Formula; Case; Theory; Remark; Result
non-crystalline Ga-Zn oxide of metal composition Ga:Zn = 1:5; "nearest metal to an H on metal at an O vacancy holding one H (charge -1; with two electrons trapped on metals)"; HSE06 ΔSCF on r2SCAN geometries; "not checked against measurements; a learned potential made the glass; without the cell's charged background, about 0.2 eV higher per unit of positive charge; some sites may ionize in a larger cell; some sites aren't minima in HSE06; most sites are probably less stable than at charge +1"; "core-level Zn 2p binding-energy shift (relative to its element's mean in the defect-free film, mean over 19 sites where that is Zn) 0.05 eV; core-level Zn 2p binding-energy shift (relative to its element's mean in the defect-free film, lowest of 19 sites where that is Zn) -0.50 eV; core-level Zn 2p binding-energy shift (relative to its element's mean in the defect-free film, highest of 19 sites where that is Zn) 0.44 eV; core-level Zn 2p binding-energy shift (relative to its element's mean in the defect-free film, mean over the 4 sites where it's bonded to 2 O and 1 H) 0.21 eV; core-level Zn 2p binding-energy shift (relative to its element's mean in the defect-free film, mean over the 14 sites where it's bonded to 3 O and 1 H) 0.01 eV"
amorphous InGaZnO4; metal atom (of those within 4 Å) whose 1s level changes most at interstitial H (charge +1); HSE06 ΔSCF on r2SCAN geometries; "not checked against measurements; a learned potential made the glass; without the cell's charged background, about 0.2 eV higher per unit of positive charge; some sites aren't minima in HSE06; some sites include a lasting rearrangement of the glass"; "core-level Zn 2p binding-energy shift (relative to its element's mean in the defect-free film, mean over 27 sites where that is Zn) 0.15 eV; core-level Zn 2p binding-energy shift (relative to its element's mean in the defect-free film, lowest of 27 sites where that is Zn) -0.46 eV; core-level Zn 2p binding-energy shift (relative to its element's mean in the defect-free film, highest of 27 sites where that is Zn) 0.71 eV; core-level Zn 2p binding-energy shift (relative to its element's mean in the defect-free film, mean over the 9 sites where it's bonded to 5 O) 0.07 eV"
non-crystalline HfO2 layer over a non-crystalline In3GaZn2O8 underlayer; "Zn atom (bonded to 5 O at 2.02 to 2.29 Å; 2.4 Å from the defect's centre; 0.6 Å into the amorphous In3GaZn2O8 from the interface) at an O vacancy with added H (charge +3; 1.1 Å into the amorphous In3GaZn2O8 from the interface) in a stack"; r2SCAN ΔSCF on HSE06 geometries; "atoms' shifts narrowly missed their lab check; one small model of the interface; includes a wider rearrangement of the stack; atoms move off their sites; the passivant doesn't stay bonded at the defect"; core-level Zn 2p binding-energy shift (relative to the mean line inside the amorphous In3GaZn2O8 without the defect) 0.93 eV
non-crystalline Ga-Zn oxide of metal composition Ga:Zn = 2:1; "Zn atom (with a share of the trapped electrons; neighbours O at 1.98, 2.05 and 2.15 Å; nearest metal Zn at 2.45 Å; 4.13 Å from the defect) at interstitial H (charge -1; as a hydroxyl; nearest metals Zn at 2.3 Å, Ga at 2.4 Å, Ga at 2.5 Å, Zn at 2.6 Å and Ga at 3.3 Å)"; r2SCAN ΔSCF; "not checked against measurements; a learned potential made the glass; it may ionize in a larger cell; metals trap two of the electrons; without the cell's charged background, about 0.2 eV higher per unit of positive charge"; core-level Zn 2p binding-energy shift (relative to its element's mean in the defect-free film) -0.42 eV
amorphous In-Ga-Zn oxide (In:Ga:Zn = 2:1:2); "Zn atom (neighbours O at 1.90, 1.95, 2.04 and 2.10 Å; nearest metal Zn at 3.03 Å), defect-free, quenched sample 5"; LAK ΔSCF on r2SCAN geometries; "not checked against measurements; a learned potential made the glass"; core-level Zn 2p binding-energy shift (relative to its element's mean in the defect-free film) 0.23 eV
amorphous In-Ga-Zn-O (In:Ga:Zn = 1:4:1); "Zn atom (neighbours O at 1.88, 1.93, 2.04 and 2.09 Å; nearest metal Ga at 2.93 Å; 2.67 Å from the defect) at an O vacancy (charge +2; the missing O was bonded to 2 Ga and 1 Zn; nearest metals Ga at 2.0 Å, Ga at 2.3 Å, Ga at 2.6 Å, Zn at 2.7 Å and In at 3.4 Å)"; r2SCAN ΔSCF; "not checked against measurements; a learned potential made the glass; includes a lasting rearrangement of the glass; without the cell's charged background, about 0.2 eV higher per unit of positive charge"; core-level Zn 2p binding-energy shift (relative to its element's mean in the defect-free film) 0.21 eV
amorphous In-Ga-Zn-O (In:Ga:Zn = 2:1:3); "Zn atom (with a share of the trapped electrons; neighbours O at 1.96, 1.96 and 1.97 Å; H at 1.61 Å; nearest metal Zn at 2.83 Å; 1.61 Å from the defect) at an O vacancy holding one H (charge -1; as H on metal; the missing O was bonded to 2 In and 2 Zn; nearest metals Zn at 1.5 Å, In at 1.7 Å, Zn at 2.1 Å, In at 2.5 Å and In at 3.5 Å)"; HSE06 ΔSCF on r2SCAN geometries; "not checked against measurements; a learned potential made the glass; it may ionize in a larger cell; metals trap two of the electrons, and in HSE06 such forms are almost never as stable as charge +1; without the cell's charged background, about 0.2 eV higher per unit of positive charge"; core-level Zn 2p binding-energy shift (relative to its element's mean in the defect-free film) -0.40 eV
non-crystalline Ga-Zn oxide of metal composition Ga:Zn = 1:2; "Zn atom (neighbours O at 1.99, 2.00 and 2.02 Å; H at 1.61 Å; nearest metal Zn at 2.70 Å; 1.61 Å from the defect) at interstitial H (charge -1; as H on metal; nearest metals Zn at 1.6 Å, Zn at 1.7 Å, Zn at 2.9 Å, Zn at 3.1 Å and Ga at 3.2 Å)"; HSE06 ΔSCF on r2SCAN geometries; "not checked against measurements; a learned potential made the glass; usually not the lowest form at this charge; without the cell's charged background, about 0.2 eV higher per unit of positive charge"; core-level Zn 2p binding-energy shift (relative to its element's mean in the defect-free film) 0.04 eV
amorphous In-Ga-Zn-O (In:Ga:Zn = 3:1:1); "Zn atom (neighbours O at 1.90, 1.91 and 1.94 Å; nearest metal In at 2.97 Å; 3.68 Å from the defect) at interstitial H (charge +1; as a hydroxyl; nearest metals Ga at 2.4 Å, In at 2.6 Å, In at 2.7 Å, Zn at 2.8 Å and In at 3.0 Å)"; LAK ΔSCF on r2SCAN geometries; "not checked against measurements; a learned potential made the glass; without the cell's charged background, about 0.2 eV higher per unit of positive charge"; core-level Zn 2p binding-energy shift (relative to its element's mean in the defect-free film) 0.45 eV
non-crystalline In-Zn oxide of metal composition In:Zn = 2:1; nearest metal to an H on metal at interstitial H (charge -1); LAK ΔSCF on r2SCAN geometries; "not checked against measurements; a learned potential made the glass; without the cell's charged background, about 0.2 eV higher per unit of positive charge; some sites may ionize in a larger cell; some sites include a lasting rearrangement of the glass; most sites probably have a lower form"; "core-level Zn 2p binding-energy shift (relative to its element's mean in the defect-free film, mean over 16 sites where that is Zn) 0.04 eV; core-level Zn 2p binding-energy shift (relative to its element's mean in the defect-free film, lowest of 16 sites where that is Zn) -0.43 eV; core-level Zn 2p binding-energy shift (relative to its element's mean in the defect-free film, highest of 16 sites where that is Zn) 0.50 eV; core-level Zn 2p binding-energy shift (relative to its element's mean in the defect-free film, mean over the 11 sites where it's bonded to 3 O and 1 H) 0.08 eV; core-level Zn 2p binding-energy shift (relative to its element's mean in the defect-free film, mean over the 4 sites where it's bonded to 4 O and 1 H) 0.00 eV"
amorphous In-Ga-Zn-O (In:Ga:Zn = 1:3:6); "Zn atom (neighbours O at 1.81, 1.89 and 2.01 Å; nearest metal Zn at 2.70 Å; 2.38 Å from the defect) at an O vacancy (charge +2; the missing O was bonded to 4 Zn; nearest metals Zn at 2.4 Å, Zn at 2.8 Å, Zn at 3.0 Å, Zn at 3.1 Å and Ga at 3.6 Å)"; r2SCAN ΔSCF; "not checked against measurements; a learned potential made the glass; includes a lasting rearrangement of the glass; without the cell's charged background, about 0.2 eV higher per unit of positive charge"; core-level Zn 2p binding-energy shift (relative to its element's mean in the defect-free film) 1.35 eV
non-crystalline In-Zn oxide of metal composition In:Zn = 5:1; metal atom (of those within 4 Å) whose 1s level changes most at an O vacancy (charge +2); HSE06 ΔSCF on r2SCAN geometries; "not checked against measurements; a learned potential made the glass; without the cell's charged background, about 0.2 eV higher per unit of positive charge; some sites include a lasting rearrangement of the glass"; "core-level Zn 2p binding-energy shift (relative to its element's mean in the defect-free film, mean over 6 sites where that is Zn) 0.68 eV; core-level Zn 2p binding-energy shift (relative to its element's mean in the defect-free film, lowest of 6 sites where that is Zn) 0.45 eV; core-level Zn 2p binding-energy shift (relative to its element's mean in the defect-free film, highest of 6 sites where that is Zn) 0.93 eV"
amorphous In-Ga-Zn-O (In:Ga:Zn = 3:1:2); "Zn atom (neighbours O at 1.94, 2.04 and 2.06 Å; H at 1.62 Å; nearest metal In at 3.02 Å; 1.62 Å from the defect) at an O vacancy holding one H (charge -1; as H on metal; the missing O was bonded to 1 In, 1 Ga and 2 Zn; nearest metals Ga at 2.0 Å, Zn at 2.1 Å, Zn at 2.1 Å, In at 2.5 Å and Ga at 3.3 Å)"; r2SCAN ΔSCF; "not checked against measurements; a learned potential made the glass; it may ionize in a larger cell; metals trap two of the electrons, and in HSE06 such forms are almost never as stable as charge +1; without the cell's charged background, about 0.2 eV higher per unit of positive charge"; core-level Zn 2p binding-energy shift (relative to its element's mean in the defect-free film) 0.13 eV
non-crystalline In-Zn oxide of metal composition In:Zn = 1:2; "Zn atom (neighbours O at 1.94, 1.97 and 2.02 Å; H at 1.68 Å; nearest metal Zn at 2.94 Å; 1.68 Å from the defect) at an O vacancy holding one H (charge +1; as H on metal; the missing O was bonded to 2 In and 2 Zn; nearest metals Zn at 1.9 Å, In at 2.3 Å, Zn at 2.6 Å, In at 2.7 Å and Zn at 3.1 Å)"; HSE06 ΔSCF on r2SCAN geometries; "not checked against measurements; a learned potential made the glass; without the cell's charged background, about 0.2 eV higher per unit of positive charge"; core-level Zn 2p binding-energy shift (relative to its element's mean in the defect-free film) 0.49 eV
non-crystalline Ga-Zn oxide of metal composition Ga:Zn = 5:1; "Zn atom (neighbours O at 1.88, 1.95, 2.00 and 2.07 Å; nearest metal Ga at 2.98 Å; 2.33 Å from the defect) at interstitial H (charge +1; as a hydroxyl; nearest metals Ga at 2.3 Å, Zn at 2.3 Å, Ga at 2.6 Å, Ga at 2.7 Å and Ga at 2.8 Å)"; LAK ΔSCF on r2SCAN geometries; "not checked against measurements; a learned potential made the glass; includes a lasting rearrangement of the glass; without the cell's charged background, about 0.2 eV higher per unit of positive charge"; core-level Zn 2p binding-energy shift (relative to its element's mean in the defect-free film) -0.05 eV
amorphous In-Ga-Zn-O (In:Ga:Zn = 2:1:1); "Zn atom (with a share of the trapped electrons; neighbours O at 1.88, 2.04 and 2.27 Å; nearest metal In at 2.80 Å; 1.6 Å from the defect) at an O vacancy with one H 2.6 Å away (charge -1; as H on metal; the missing O was bonded to 2 In and 2 Zn; the metals nearest to the vacant site are Zn at 1.6 Å, In at 1.9 Å, In at 2.1 Å, Zn at 2.5 Å and Zn at 3.5 Å)"; LAK ΔSCF on r2SCAN geometries; "not checked against measurements; a learned potential made the glass; metals trap two of the electrons, and in HSE06 such forms are almost never as stable as charge +1; without the cell's charged background, about 0.2 eV higher per unit of positive charge"; core-level Zn 2p binding-energy shift (relative to its element's mean in the defect-free film) 0.39 eV
amorphous In-Zn oxide (In:Zn = 1:1); "Zn atom (neighbours O at 1.86, 1.87 and 1.95 Å; nearest metal Zn at 2.56 Å; 2.09 Å from the defect) at an O vacancy (charge +2; the missing O was bonded to 1 In and 2 Zn; nearest metals Zn at 2.1 Å, Zn at 2.1 Å, In at 2.5 Å, In at 3.4 Å and Zn at 3.5 Å)"; r2SCAN ΔSCF; "not checked against measurements; a learned potential made the glass; without the cell's charged background, about 0.2 eV higher per unit of positive charge"; core-level Zn 2p binding-energy shift (relative to its element's mean in the defect-free film) 1.03 eV
amorphous In-Ga-Zn-O (In:Ga:Zn = 5:1:6); "Zn atom (neighbours O at 1.94, 2.00 and 2.01 Å; H at 1.73 Å; nearest metal Zn at 2.99 Å; 1.73 Å from the defect) at an O vacancy holding two H (charge 0; as two H on metals; the missing O was bonded to 4 Zn; nearest metals Zn at 1.9 Å, Zn at 1.9 Å, Zn at 1.9 Å, Zn at 2.2 Å and Ga at 3.5 Å)"; LAK ΔSCF on r2SCAN geometries; "not checked against measurements; a learned potential made the glass"; core-level Zn 2p binding-energy shift (relative to its element's mean in the defect-free film) 0.26 eV
amorphous In-Ga-Zn-O (In:Ga:Zn = 1:1:2); "Zn atom (with a share of the trapped electrons; neighbours O at 1.90, 2.02 and 2.09 Å; nearest metal Ga at 2.46 Å; 1.81 Å from the defect) at an O vacancy with one H 2.1 Å away (charge -1; as H on metal; the missing O was bonded to 1 Ga and 3 Zn; the metals nearest to the vacant site are Ga at 1.5 Å, Zn at 1.7 Å, Zn at 1.8 Å, Zn at 2.0 Å and Zn at 3.3 Å)"; HSE06 ΔSCF on r2SCAN geometries; "not checked against measurements; a learned potential made the glass; it may ionize in a larger cell; metals trap two of the electrons, and in HSE06 such forms are almost never as stable as charge +1; without the cell's charged background, about 0.2 eV higher per unit of positive charge"; core-level Zn 2p binding-energy shift (relative to its element's mean in the defect-free film) -0.04 eV
non-crystalline In-Zn oxide of metal composition In:Zn = 1:5; "Zn atom (neighbours O at 1.89, 1.95, 1.96 and 2.06 Å; nearest metal Zn at 2.74 Å), defect-free, quenched sample 3"; r2SCAN ΔSCF; "not checked against measurements; a learned potential made the glass"; core-level Zn 2p binding-energy shift (relative to its element's mean in the defect-free film) -0.12 eV
amorphous In-Ga-Zn-O (In:Ga:Zn = 1:2:1); "Zn atom (with a share of the trapped electrons; neighbours O at 1.94, 2.09 and 2.33 Å; nearest metal Ga at 2.49 Å; 1.63 Å from the defect) at an O vacancy (charge 0; the missing O was bonded to 2 Ga and 1 Zn; nearest metals Zn at 1.6 Å, Ga at 1.7 Å, Ga at 2.3 Å, Ga at 2.8 Å and Zn at 3.7 Å)"; LAK ΔSCF on r2SCAN geometries; "not checked against measurements; a learned potential made the glass"; core-level Zn 2p binding-energy shift (relative to its element's mean in the defect-free film) -0.16 eV
amorphous Al2O3 on amorphous InGa3Zn2O8; "Zn atom (bonded to 5 O at 2.00 to 2.27 Å; bonded to the added O; 5.8 Å into the amorphous InGa3Zn2O8 from the interface) at interstitial O (charge 0; 6.4 Å into the amorphous InGa3Zn2O8 from the interface) in a stack"; PBEsol ΔSCF on HSE06 geometries; "atoms' shifts narrowly missed their lab check; one small model of the interface; includes a wider rearrangement of the stack; atoms move off their sites"; "core-level Zn 2p binding-energy shift (relative to the same atom without the defect) -0.10 eV; initial-state part of the Zn 2p shift (relative to the same atom without the defect) -0.07 eV; final-state (screening) part of the Zn 2p shift (relative to the same atom without the defect) -0.03 eV"
zinc-blende ZnS; Sn dopant on a Zn site, charge 0, atom: Zn with 4 S at 2.33 to 2.34 Å, 4.1 Å from the defect; PBEsol ΔSCF on r2SCAN geometries; such values missed their lab check, which had only other elements; core-level Zn 2p binding-energy shift (relative to the perfect crystal) 0.04 eV
CuAu-I ordered As2GaIn; pair made of a S dopant on an As site and a Zn dopant on a Ga site, In and Ga in alternate (001) planes (the real alloy is mostly random), charge 0, atom: Zn with 3 As at 2.45 to 2.46 Å and 1 S at 2.58 Å, part of the defect; r2SCAN ΔSCF; "such values missed their lab check, which had only other elements; one k-point can split like atoms by about 0.3 eV"; "core-level Zn 2p binding-energy shift (relative to Zn on Ga's site at charge -1) 0.50 eV; initial-state part of the Zn 2p shift (relative to Zn on Ga's site at charge -1) 0.34 eV; final-state (screening) part of the Zn 2p shift (relative to Zn on Ga's site at charge -1) 0.16 eV"